bare W(110), reaction TaCl5 → TaCl4* + Cl* at a full inhibitor layer of aniline (bound by aniline → C6H6N* + ½ H2; 2.7 per nm²), 1.48 nm² cell / r²SCAN+rVV10 (remark: an unconfirmed saddle) / atoms-in-molecules (AIM) charge of the reacting W atom at the transition state: 0.21 e / atoms-in-molecules (AIM) charge of the reacting Ta atom at the transition state: 2.38 e / atoms-in-molecules (AIM) charge of the reacting Cl atom at the transition state: -0.66 e